First-principles data

formula  symmetry  case  theory  remark  result  measured
monoclinic SnTi11La24O60  Pm  -  r2SCAN  -  net spin moment 0.0 Bohr magnetons per atom  -
hexagonal Nb2TmB6(0001) surface  P6/mmm  sites: 2  RPA, on RPBE's structures  -  ΔE_ads of CO at the RPA level -0.94 eV  -
monoclinic AlGa3N4  Cm  cobalt at the gallium position  the study of a defect (r2SCAN, against HSE06's band edges)  -  ΔE_f of the defect at midgap under optimal growth conditions for its formation 2.49 eV  -
NbSi15B8P8  C2  (001) surface  r2SCAN  may be polar  specific surface energy 1.6 J/m2  -
rocksalt SnSe  Fm-3m  -  r2SCAN+rVV10  -  D_calc 6.13 g/cm^3; energy relative to competing phases 40 meV/atom; crystal binding energy relative to isolated atoms 3.52 eV atom⁻¹; N(E_F) 0.01 per eV per atom  SnSe (Pnma): cohesive energy 619 kJ/mol (heats of formation); SnSe (orthorhombic, Pnma): density 6.18 g/cm³
rhombohedral In3Se2S2(0001) surface  R-3m  -  r2SCAN  -  specific surface energy 0.0 J/m2  -
monoclinic PdNb2Te6  C2/m  -  rev-vdW-DF2  -  D_calc 7.27 g/cm^3; energy relative to competing phases 20 meV/atom; N(E_F) 0.24 per eV per atom  -
Bi2GeSe4  R-3m  (0001) surface  r2SCAN+rVV10  -  ionization potential (IP) 5.9 eV  -
LaGa6  P4/nbm  -  r2SCAN  -  D_calc 6.50 g/cm^3; energy relative to competing phases 15 meV/atom; crystal binding energy relative to isolated atoms 3.40 eV atom⁻¹; N(E_F) 0.17 per eV per atom  -
orthorhombic Pd5Ba2Ge4(1 0 0) surface  Cmce  -  r2SCAN  -  work function Φ 2.5 eV  -
ScMnSi2  Pbam  (001) surface  r2SCAN  -  specific surface energy 1.7 J/m2  -
monoclinic W8Cu3Y4NaO32  C2  -  HSE06  -  enthalpy of formation -2.4 eV atom⁻¹  -
triclinic Rh7AlBa8F40  P-1  -  HSE06  -  calculated bandgap 2.7 eV  -
In3AlSb4  P-43m  (210) surface  r2SCAN+rVV10  -  specific surface energy 0.7 J/m2  -
monoclinic Cr4Al3Mg4BiS16  P2/m  -  HSE06  -  enthalpy of formation -1.2 eV atom⁻¹  -
Cr3AlC2  P63/mmc  (10-10) surface  r2SCAN  -  work function Φ 4.4 eV  -